Calculations on an O atom (bonded to C, and to 2 Cu of the surface) of intact adsorbed Mo(CO)6 on clean (111) surface of Cu₂O (coverage 0.81 per nm²) with r2SCAN+rVV10 (remark: another termination may be more stable; the surface is metastable, as it has a lower form; partly dissociated, with a bond stretched by over 18%; includes a rearrangement of the slab; a bond of the surface opens) yield a bond length O-C of 1.27 Å, a shortest bond length O-Cu (to the surface) of 2.02 Å, a longest bond length O-Cu (to the surface) of 2.34 Å and a height above the adsorbate-free surface's top heavy atom of 0.3 Å. With a mean-field microkinetic model on RPBE//rev-vdW-DF2 (worse than guessing on published processes), we obtain for thermal ALD TiSi₂ from TiCl₄ + SiH₄ (in that order) on Si/Ti-terminated C54-TiSi₂(131), a < b < c convention (doses: 10 Pa for 2 s then 100 Pa for 10 s, with 5 s purges) (remark: this model missed its lab check; some by-products' volatility is assumed; saturation is unsure, as dense layers rebuild the surface) a lowest temperature of the ALD window (scanned from 50 to 400 °C) of 350 °C and a highest temperature of the ALD window (scanned from 50 to 400 °C) of 375 °C.